Calculated properties

formula & space group & functional & remark & E$_{mix}$ (ref. MgLa$_4$Ag$_2$Zn and MgLa$_4$Ag$_2$Cu, both R$\bar{3}$m) [meV per atom] \\
\hline
monoclinic CuZnAg$_4$La$_8$Mg$_2$ & P2/m, no. 10 & HSE & doubtful: the cell and its end members may not have kept one structure & -1.373 \\